Computed values

1. monoclinic NbAs2 [C2/m]: DFT (LDA) (remark: doubtful: it includes the strain energy of another functional's geometry) formation energy -0.58 eV per atom
2. BaSrMg2Co2Ga4 [P4/mmm], 2 + 2 superlattice: SOGGA formation energy -0.27 eV per atom
3. GdH3 [P63/mmc]: DFT-HSE06 (remark: doubtful: it includes the strain energy of another functional's geometry) formation energy -0.64 eV per atom
4. HfZrFeNi [Amm2]: SevenNet-0 (machine-learned potential) formation energy -0.37 eV per atom
5. monoclinic Ti2Co2SiGe [P2_1/m], 2 + 2 superlattice: DFT-r2SCAN formation energy -0.67 eV per atom
6. orthorhombic Cr2Ru3Rh3Zn4 [Pmmm], 2 + 2 superlattice: DFT-r2SCAN (remark: doubtful: it includes the strain energy of another functional's geometry) formation energy -0.13 eV per atom
7. monoclinic Mo3WTe2S2Se4 [Pm], 2 + 2 superlattice: r²SCAN+D3(BJ) formation energy -0.64 eV per atom
8. orthorhombic Sr2Y2Cu2SeSTe4 [Amm2]: MACE-MPA-0 (machine-learned potential) formation energy -1.35 eV per atom
9. cubic BaZrO3 [Pm-3m]: DFT (LDA) (remark: doubtful: it includes the strain energy of another functional's geometry) formation energy -3.67 eV per atom [expt.: formation enthalpy = -1779.4 kJ/mol]
10. orthorhombic TiBrClI2 [Cmmm], 1 + 1 superlattice: r²SCAN+D3(BJ) formation energy -1.36 eV per atom
11. rhombohedral Cu3Ni3Li2 [R-3m], 1 + 1 superlattice: DFT-r2SCAN formation energy 0.04 eV per atom
12. tetragonal TaNbCo [P4/mbm], 1 + 1 superlattice: DFT-r2SCAN formation energy -0.15 eV per atom
13. monoclinic Au2MnRhS4 [P2], 1 + 1 superlattice: optPBE-vdW (remark: doubtful: it includes the strain energy of another functional's geometry) formation energy -0.40 eV per atom
14. AlB2-type CaSi2: DFT-HSE06 formation energy -0.25 eV per atom [expt.: CaSi2 (R-3m): formation enthalpy = -151.04 kJ/mol]
15. tetragonal NbSiAs [P4/nmm]: SCAN (remark: doubtful: it includes the strain energy of another functional's geometry) formation energy -0.63 eV per atom
16. trigonal SrCaMgH6 [P-3m1], 2 + 2 superlattice: DFT-PBEsol formation energy -0.48 eV per atom
17. tetragonal Sc2Ir4SnGe [P4/mmm], 1 + 1 superlattice: DFT-r2SCAN formation energy -0.73 eV per atom
18. V2Cu2AlIn [P4mm], 1 + 1 superlattice: OFR2 (remark: doubtful: it includes the strain energy of another functional's geometry) formation energy -0.08 eV per atom
19. orthorhombic Hf2ZnN [Cmcm]: SG4 (remark: doubtful: it includes the strain energy of another functional's geometry) formation energy -1.10 eV per atom
20. tetragonal HgCu2SbS4 [I-42m]: MS2 (remark: doubtful: it includes the strain energy of another functional's geometry) formation energy -0.11 eV per atom
21. trigonal Na2SrS2 [P-3m1]: PET-OMat-S (machine-learned potential) formation energy -1.49 eV per atom
22. monoclinic Fe3CuSb4Te4 [Pm]: DFT-PBEsol (remark: not the ground state) formation energy 0.25 eV per atom
23. PtAuAg2 [R-3m], 4 + 4 superlattice: DFT-r2SCAN formation energy -0.07 eV per atom
24. orthorhombic Nb5V5Pd2 [Pmmm], 1 + 1 superlattice: DFT-r2SCAN formation energy -0.02 eV per atom
25. hexagonal Ti5Cr [P-62m]: DFT (LDA) (remark: doubtful: it includes the strain energy of another functional's geometry) formation energy 0.23 eV per atom
26. tetragonal Co4Ag2AlSn [P4/mmm], 2 + 2 superlattice: DFT (LDA) formation energy 0.11 eV per atom
27. tetragonal Zr2Mn2Co2SnPb [P-4m2], 1 + 1 superlattice: DFT-r2SCAN (remark: not the ground state; doubtful: the cells may be in different spin or electronic states, so their differences needn't come from the stated change) formation energy -0.09 eV per atom
28. Au2Ga [Pnma]: PET-OMat-S (machine-learned potential) formation energy -0.14 eV per atom
29. YPt2B2C [I4/mmm]: MACE-MPA-0 (machine-learned potential) formation energy -0.61 eV per atom
30. Fe2In [P-3m1]: DFT-r2SCAN formation energy 0.15 eV per atom
31. trigonal CaMg2S3 [P-3m1]: DFT-r2SCAN formation energy -1.91 eV per atom
32. tetragonal Zr4Ta2BiSb [P4/mmm], 1 + 1 superlattice: OFR2 formation energy -0.28 eV per atom